DFT results

| Compound | Space group | Case | Theory | Remark | Result |
|---|---|---|---|---|---|
| wurtzite GaN | P63mc | Sc on Ga's site next to interstitial N, charge 0, spin 1/2, about C1 symmetry, nucleus: N with 1 N at 1.34 Å, 2 Ga at 1.92 to 1.95 Å and 1 Sc at 2.16 Å, part of the defect, 1.34 Å from the atom with the most spin | r2SCAN on HSE06 geometries | - | quadrupole coupling eQVzz/h of ¹⁴N -3.78 MHz; net spin on the atom (in its Voronoi cell) 0.215 electrons |
| wurtzite aluminum nitride | P63mc, hexagonal | pair made of Mg replacing Al and Zn replacing Al (MgAl–ZnAl), charge -1, spin 1/2, about Cs symmetry, nucleus: N with 4 Al at 1.88 to 1.90 Å, 2.95 Å from the atom with the most spin, mean of 2 alike | PBEsol on HSE06 geometries | the sign means little, as η is near 1 | quadrupole coupling eQVzz/h of ¹⁴N 0.15 MHz |